Within GGA-PBEsol, Ba2PbSnO6 (space group P4/mmm) (-0.75% biaxial strain in the (001) plane) is found to have an a-axis length of 5.914 Å, a unit cell dimension c of 4.231 Å, a ρ_calc of 7.816 g/cm³, a ⟨d_NN⟩ of 2.247 Å, a shortest Sn nearest-neighbour distance of 2.041 Å and a distance from tin to the furthest atom in its first coordination sphere of 2.115 Å.

Experiment gives unstrained Ca3Al2N4 (monoclinic, first polymorph) a density of 3.097 g/cm³ (single crystal, calculated from X-ray cell). Within GGA-PBE, β-Ca3Al2N4 (under uniaxial strain of -1% in the [001] direction) is found to have an a-axis length of 10.65 Å, a unit-cell parameter b of 8.312 Å, a unit cell dimension c of 5.487 Å, a ρ_calc of 3.150 g/cm³, a ⟨d_NN⟩ of 2.093 Å and a shortest Al nearest-neighbour distance of 1.899 Å.

B13Ge2 (space group No. 166) was studied in r²SCAN, where its a-axis length equals 6.291 Å, its unit cell dimension c equals 12.24 Å, its ρ_calc equals 3.394 g/cm³ and its ⟨d_NN⟩ equals 1.798 Å.

ordered Si3.5Ge0.5C3 (space group No. 8) (4 GPa) was studied in r²SCAN, where its a-axis length equals 10.97 Å, its unit-cell parameter b equals 3.066 Å, its unit cell dimension c equals 9.782 Å, its ρ_calc equals 3.471 g/cm³, its ⟨d_NN⟩ equals 1.833 Å and its shortest Si nearest-neighbour distance equals 1.830 Å.